Calculated properties

Within transition-state theory on ωB97M-V//r²SCAN+rVV10, the reaction O-H* + RuCpEt(CO)2 → O-RuEt(CO)2* + CpH (RuCpEt(CO)2 = dicarbonyl(cyclopentadienyl)(ethyl)ruthenium) at a full inhibitor layer of (dimethylamino)trimethylsilane (bound by SiMe3(NMe2) + H* → SiC3H9* + C2H7N; 2.8 per nm²), less one molecule per cell, on amorphous SiO2 surface bearing 4.1 OH groups per nm² (in-plane cell area 1.45 nm², pressure of the gas 10 Pa) (remark: not checked against measurements; one patch of a glass that a learned potential made; the slab has a lower form; with estimated vibrations) is found to have a log10 of the site-normalized net reaction rate in s⁻¹ at 150 °C, with competing channels neglected of -17.6, a log10 of the site-normalized net reaction rate in s⁻¹ at 250 °C, with competing channels neglected of -14.0 and a log10 of the site-normalized net reaction rate in s⁻¹ at 350 °C, with competing channels neglected of -11.7.
Within transition-state theory on r²SCAN+rVV10, the reaction O-[C6H11]* + Hf(NMe2)4 → O-Hf(NMe2)3* + [C6H11]NMe2 (Hf(NMe2)4 = tetrakis(dimethylamido)hafnium) at a full inhibitor layer of 3-hexyne (bound by hexyne + H* → C6H11*; 2.5 per nm²), less one molecule per cell, on amorphous HfO2 surface bearing 6.7 OH groups per nm² (in-plane cell area 1.19 nm², pressure of the gas 10 Pa) (remark: not checked against measurements; an unconfirmed saddle; one patch of a glass that a learned potential made; the separated products may be too high; with estimated vibrations) is found to have a log10 of the site-normalized net reaction rate in s⁻¹ at 150 °C, with competing channels neglected of -8.9, a log10 of the site-normalized net reaction rate in s⁻¹ at 250 °C, with competing channels neglected of -8.6 and a log10 of the site-normalized net reaction rate in s⁻¹ at 350 °C, with competing channels neglected of -8.4.
Within transition-state theory on rev-vdW-DF2//r²SCAN+rVV10, the reaction [O]* + Mo(CO)6 → [O]Mo(CO)5* + CO at a full inhibitor layer of CF3COOH (bound by CF3COOH → C2OF3* + O* + ½ H2; 3.4 per nm²) on bare W(110) slab (in-plane cell area 1.48 nm², pressure of the gas 10 Pa) (remark: not checked against measurements; no saddle was found; the products lie above the transition state; with estimated vibrations) is found to have a log10 of the site-normalized net reaction rate in s⁻¹ at 150 °C, with competing channels neglected of -12.5, a log10 of the site-normalized net reaction rate in s⁻¹ at 250 °C, with competing channels neglected of -9.6 and a log10 of the site-normalized net reaction rate in s⁻¹ at 350 °C, with competing channels neglected of -7.7.
Within transition-state theory on r²SCAN+rVV10, the reaction HfCp(NMe2)3 → Hf(NMe2)3* + C5H5* (HfCp(NMe2)3 = (cyclopentadienyl)tris(dimethylamido)hafnium) on bare Cu(111) slab (in-plane cell area 0.88 nm², pressure of the gas 10 Pa) (remark: this method missed its lab check on sticking probabilities; a lower path may exist; crowded by its periodic images; the product can fall back, so it assumes a further step that takes 1 s; with estimated vibrations) is found to have a log10 of the site-normalized net reaction rate in s⁻¹ at 150 °C, with competing channels neglected of -3.4, a log10 of the site-normalized net reaction rate in s⁻¹ at 250 °C, with competing channels neglected of -3.8, a log10 of the site-normalized net reaction rate in s⁻¹ at 350 °C, with competing channels neglected of -4.1 and a log10 of the site-normalized net reaction rate in s⁻¹ at 450 °C, with competing channels neglected of -5.2.
Within transition-state theory on r²SCAN+rVV10, the reaction O-H* + AlMe2(OiPr) → O-AlMe(OiPr)* + CH4 (AlMe2(OiPr) = isopropoxodimethylaluminium) on Cu2O(100) with 5.6 bridging OH per nm² (a model of copper's native oxide) (1.43 nm² cell, gas at 10 Pa) (remark: this method missed its lab check on sticking probabilities; includes a rearrangement of the surface; with estimated vibrations) is found to have a log10 of the site-normalized net reaction rate in s⁻¹ at 150 °C, with competing channels neglected of 4.3, a log10 of the site-normalized net reaction rate in s⁻¹ at 250 °C, with competing channels neglected of 4.3, a log10 of the site-normalized net reaction rate in s⁻¹ at 350 °C, with competing channels neglected of 4.3 and a log10 of the site-normalized net reaction rate in s⁻¹ at 450 °C, with competing channels neglected of 4.2.
The reaction C3H9Si* + H2 → C3H10Si + H* at a full inhibitor layer of (dimethylamino)trimethylsilane (bound by SiMe3(NMe2) + H* → SiC3H9* + C2H7N; 2.7 per nm²) on amorphous WO3 slab with a surface OH density of 4.1 per nm², modeling the native oxide on tungsten (in-plane cell area 1.46 nm², pressure of the gas 10 Pa) was studied in transition-state theory on ωB97M-V//r²SCAN+rVV10 (remark: r2SCAN+rVV10 missed its lab check on layers' densities and losses; a higher saddle may lie on the way; one patch of a glass that a learned potential made; the loss may only thin the layer), where its log10 of the site-normalized net reaction rate in s⁻¹ at 150 °C, with competing channels neglected equals -24.4, its log10 of the site-normalized net reaction rate in s⁻¹ at 250 °C, with competing channels neglected equals -19.1, its log10 of the site-normalized net reaction rate in s⁻¹ at 350 °C, with competing channels neglected equals -15.6 and its log10 of the site-normalized net reaction rate in s⁻¹ at 450 °C, with competing channels neglected equals -13.0.
The reaction C2H5S* + H2 → C2H6S + H* at a full inhibitor layer of diethyl sulfide (bound by Et2S → C2H5S* + C2H5*; 2.6 per nm²) on bare Mo(110) slab (in-plane cell area 1.54 nm², pressure of the gas 10 Pa) was studied in transition-state theory on r²SCAN+rVV10 (remark: this method missed its lab check on layers' densities and losses; the loss may only thin the layer; the reference surface relaxed to a lower form; the saddle may be that of another motion), where its log10 of the site-normalized net reaction rate in s⁻¹ at 150 °C, with competing channels neglected equals -20.4, its log10 of the site-normalized net reaction rate in s⁻¹ at 250 °C, with competing channels neglected equals -13.1, its log10 of the site-normalized net reaction rate in s⁻¹ at 350 °C, with competing channels neglected equals -8.6 and its log10 of the site-normalized net reaction rate in s⁻¹ at 450 °C, with competing channels neglected equals -6.3.
The reaction Ti(NMe2)4 → C8H23N4Ti* + H* (by C-H scission; Ti(NMe2)4 = tetrakis(dimethylamido)titanium) at a full inhibitor layer of (dimethylamino)trimethylsilane (bound by SiMe3(NMe2) → SiC5H14N* + ½ H2; 1.9 per nm²), less one molecule per cell, on bare Ru(0001) slab (in-plane cell area 1.57 nm², pressure of the gas 10 Pa) was studied in transition-state theory on optB88-vdW//r²SCAN+rVV10 (remark: not checked against measurements; an unconfirmed saddle; the inhibitors move aside, over an unknown barrier; with estimated vibrations), where its log10 of the site-normalized net reaction rate in s⁻¹ at 150 °C, with competing channels neglected equals 4.2, its log10 of the site-normalized net reaction rate in s⁻¹ at 250 °C, with competing channels neglected equals 4.2 and its log10 of the site-normalized net reaction rate in s⁻¹ at 350 °C, with competing channels neglected equals 4.1.